First-principles data

monoclinic zirconium dioxide, sulfur-on-oxygen substitution (S_{O}), charge +3, spin 1/2, on the O site with 3 Zr at a mean 2.09 Å, about C1 symmetry, nucleus: Zr with 6 O at 2.03 to 2.30 Å and 1 S at 2.98 Å, 2.98 Å from the atom with the most spin by PBEsol on HSE06 geometries (remark: this charge is never the stable one) -> C_Q(⁹¹Zr) -59.1 MHz, atomic spin population (Voronoi partitioning) 0.029 electrons